Calculated properties

PBEsol on r2SCAN geometries predicts that Co impurity in divanadium nitride (V<sub>2</sub>N) (space group P-31m) (element-rich limits at μ<sub>i</sub> = μ<sub>i</sub>(pure element) or where a vacancy formation energy reaches zero, other compounds neglected) (remark: the same calculation in r2SCAN missed its lab check; this route is in doubt) has an equilibrium activation energy Q for diffusion via V vacancies in the V-rich limit, measured from its lowest-energy site of 5.26 eV and an equilibrium activation energy for diffusion by the V vacancy mechanism, relative to its most stable site (N-rich limit) of 3.58 eV.
PBEsol on r2SCAN geometries gives Ru impurity in vanadium mononitride (VN) (space group P-6m2) (element-rich limits at μ<sub>i</sub> = μ<sub>i</sub>(pure element) or where a vacancy formation energy reaches zero, other compounds neglected) (remark: the same calculation in r2SCAN missed its lab check) an equilibrium activation energy Q for diffusion via V vacancies in the V-rich limit, measured from its lowest-energy site of 7.35 eV and an equilibrium activation energy for diffusion by the V vacancy mechanism, relative to its most stable site (N-rich limit) of 4.59 eV.